Q: What does optB88-vdW//r2SCAN+rVV10 give for the reaction MoO2Cl2 → MoO2Cl* + Cl* at a full inhibitor layer of bis(dimethylamino)dimethylsilane (bound by SiMe2(NMe2)2 + H* → SiC4H12N* + C2H7N; 1.7 per nm²), less one molecule per cell, on amorphous HfO2 with 6.7 OH/nm² (simulation cell cross-section 1.19 nm²) (remark: not checked against measurements; in the adsorbed product the ligand only bridges to the surface; one patch of a glass that a learned potential made)?
A: The ΔE, separated reactants → adsorbed products is -1.43 eV.